Calculated properties

We ran a mean-field microkinetic model on optB88-vdW//rev-vdW-DF2 (worse than guessing on published processes) on the CpPtMe3 + H2O2 thermal ALD process for Pt on Pt(111) (doses: 10 Pa for 2 s then 100 Pa for 10 s, with 5 s purges) (remark: this model missed its lab check; the precursor already loosens a ligand as it lands; the model has no sink for the precursor's carbon, so any that stays limits growth; saturation is unsure, as dense layers rebuild the surface; no growth of Pt, with solid C favoured; that may be false, as this functional puts deposition too far uphill) and found that its net Pt growth per cycle (100 °C) is 0.00 atoms/nm².